First-principles data

In4GaYN6 (space group P3) / r2SCAN / calculated E_gap: 1.04 eV